Simulation summary

Crystal; System; Method; Remark; Initial-state O 1s binding energy relative to the average for oxygen in the defect-free film [eV]; Initial-state contribution to the O 1s binding energy shift, referenced to the same atom with no defect present [eV]
amorphous InGaZnO₄; "O atom (bonded to 1 In and 2 Ga; 2.85 Å from the defect) at interstitial H (charge -1; as H on metal; nearest metals In at 1.8 Å, In at 2.0 Å, Ga at 3.0 Å, Ga at 3.0 Å and In at 3.1 Å)"; r2SCAN; "not checked against measurements; a learned potential made the glass; usually not the lowest form at this charge; includes a lasting rearrangement of the glass; without the cell's charged background, about 0.2 eV higher per unit of positive charge; with the core hole its sign may differ"; 0.14; -0.28
amorphous In-Ga-Zn oxide (In:Ga:Zn = 10:1:1); "O atom (bonded to 4 In; 3.61 Å from the defect) at an O vacancy holding one H (charge -1; as H on metal; the missing O was bonded to 4 In; nearest metals In at 1.7 Å, In at 1.9 Å, In at 2.2 Å, In at 3.1 Å and In at 3.7 Å)"; r2SCAN; "not checked against measurements; a learned potential made the glass; it may ionize in a larger cell; metals trap two of the electrons, and in HSE06 such forms are almost never as stable as charge +1; without the cell's charged background, about 0.2 eV higher per unit of positive charge; with the core hole its sign may differ"; 0.02; -0.11